DFT results

## CdGa$_{4}$P$_{4}$S (R3m)
r2SCAN + spin-orbit coupling results
intrinsic S at T = 900 K (DOS scattering model): -153 uV/K

## CaBi$_{2}$Se$_{4}$ (R$\bar{3}$m)
HSE06 + spin-orbit coupling results
intrinsic S at T = 300 K (DOS scattering model): -694 uV/K
intrinsic S at T = 600 K (DOS scattering model): -402 uV/K
intrinsic S at T = 900 K (DOS scattering model): -283 uV/K

## Ta$_{2}$NiSe$_{7}$ (C2/m)
r2SCAN + spin-orbit coupling results
remark: The undoped crystal's own electrons and holes change the coefficient by 10 μV/K or more up to 10²⁰ per cm³ at 300 K, up to 10²¹ at 600 K and up to 10²¹ at 900 K, and the second set's often at heavier doping and lower temperature too. Those values, of which some even have their sign reversed, hang on the overlap, and on giving electrons and holes the same relaxation time. r2SCAN can close a real gap. HSE06 gives these bands no gap
intrinsic S at T = 300 K (DOS scattering model): -13 uV/K
intrinsic S at T = 600 K (DOS scattering model): -29 uV/K
intrinsic S at T = 900 K (DOS scattering model): -37 uV/K

## D022 vanadium trialuminide (I4/mmm)
r2SCAN + spin-orbit coupling results
remark: The undoped crystal's own electrons and holes change the coefficient by 10 μV/K or more up to 10²¹ per cm³ at 300 K, up to 10²¹ at 600 K and up to 10²¹ at 900 K, and the second set's often at heavier doping and lower temperature too. Those values hang on the overlap, and on giving electrons and holes the same relaxation time. HSE06 gives these bands no gap
intrinsic S at T = 300 K (DOS scattering model): -105 uV/K
intrinsic S at T = 600 K (DOS scattering model): -74 uV/K
intrinsic S at T = 900 K (DOS scattering model): -61 uV/K